Calculated properties

[DFT-HSE06] CaF2 (space group Fm-3m), interstitial Na (remark: this charge state isn't settled): d_NN(Na–F) at q = -1 = 2.22 Å